1. β-Si3N4 (P63/m), P on Si's site next to P on Si's site, charge -1, spin 1/2, about C1 symmetry: r²SCAN on HSE06 geometries (remark: this charge is never the stable one) net spin on all the N atoms 0.32 electrons, net spin on all the P atoms 0.57 electrons, net spin on all the Si atoms 0.11 electrons